GeSiO₄(010) surface in Cmmm, 6.1 Å thin film / GGA-PBE / EA: 5.91 eV
Cs2TeI6 in Fm-3m, (111) surface, 6.7 Å film / GGA-PBEsol / EA: 4.16 eV
Ga3AlSb4 in Cm, (010) surface, 10.8 Å film / PBE+D4 / EA: 4.05 eV
2H-LiNbS₂(112̄0) surface, 8.3 Å thin film / HSE / EA: 3.77 eV
Mg₂Pt₃O₈(0001) surface in R3̄m, 9.7 Å thin film / GGA-PBEsol / EA: 5.35 eV
SnGeSSe in Pmc2₁, 2D sheet, layer count 1 / HSE06@PBE (remark: doubtful) / EA: 3.64 eV
tetradymite (Bi2Te2S) in R-3m, sheet, 2 layers / r²SCAN+rVV10 / EA: 4.56 eV
Al₂PAs(010) surface in Cm, 7.9 Å thin film / PBE+D3 / EA: 4.11 eV
alpha-tin monoxide in P4/nmm, 2D sheet, layer count 1 / r²SCAN+D3(BJ) / EA: 2.34 eV; vs measured: SnO (P4/nmm): electron affinity 3.8 eV (printed film about 4 nm thick, UPS)
GeSiN₂O(001) surface in P2₁, 4.8 Å thin film / DFT-LDA / EA: 4.33 eV
A-lanthana(0001) surface, 6.2 Å thin film / PBE+D4 / EA: 1.78 eV; vs measured: La2O3 (P-3m1): electron affinity 1.9 eV
lonsdaleite (carbon), (101̄0) facet, hydrogen-terminated film, 17.4 Å thick / GGA-PBE / EA: 0.97 eV
ZnSiCS, thin (112̄0)-oriented layer, film thickness ~8 Å, plane indexed on the ordered lattice / rSCAN / EA: 3.99 eV
In2TeS, sheet / GGA-PBE (remark: doubtful) / EA: 4.16 eV
MoSeTe in Pmma, 2D sheet, 2 layers thick / DFT-LDA / EA: 4.23 eV
Sc3In2N5, (100) film, about 9 Å thick ({211} on the underlying cubic axes) / GGA-PBEsol / EA: 3.58 eV
lithium niobate(001) surface in C2/c, 9.8 Å thin film / r²SCAN / EA: 3.27 eV; vs measured: LiNbO3 (R3c): electron affinity 1.5 eV
CsNa2BO3 in Pmmn, (100) surface, 8.8 Å film / HSE06@PBE / EA: 2.03 eV
CdZn₄STe₄(100) surface in Imm2, 8.7 Å thin film / GGA-PBE / EA: 3.70 eV
PbAs₂O₆(112̄0) surface in P3̄1m, 10.0 Å thin film / RPBE / EA: 4.31 eV
CdZnS2 in R3m, (11-20) surface, 5.9 Å film / GGA-PBEsol / EA: 3.92 eV
InGaAl₂N₄(010) surface in Cm, 8.1 Å thin film / PBE0@PBE / EA: 3.30 eV
boron nitride in P6̄m2, 2D sheet, layer count 1 / DFT-LDA / EA: 1.69 eV; vs measured: BN (cubic, F-43m): electron affinity -0.3 eV
Sn₂SeTe(100) surface in C2/m, 14.2 Å thin film / HSE (remark: doubtful: the step to a band edge, which was taken from another method's bands, may not hold here) / EA: 4.06 eV
GeSb₂Se₄, neutral selenium vacancy defect (site 2 of 4) in a sheet, supercell size: 28 atoms / r²SCAN (remark: doubtful) / EA: 4.51 eV
InScO₃(112̄0) surface in R3c, 10.9 Å thin film / GGA-PBEsol / EA: 4.70 eV
Bi₂Sb₂SeTe₅ in C2/m, 2D sheet, layer count 1 / DFT-LDA / EA: 4.73 eV
Sn₂SSe, 2D sheet / HSE (remark: doubtful) / EA: 3.15 eV
AlBNAs(112̄0) surface in R3m, 4.9 Å thin film / HSE06@PBE (remark: doubtful: the step to a band edge, which was taken from another method's bands, may not hold here) / EA: 4.15 eV
BaTlSiH in P3m1, (11-20) surface, 6.8 Å film / DFT-LDA / EA: 3.87 eV
In₂NAs(112̄0) surface in P3m1, 3.9 Å thin film / GGA-PBE / EA: 3.80 eV
germanium-IV(110) surface, hydrogen-terminated film, 4.9 Å thick / DFT-LDA / EA: 3.57 eV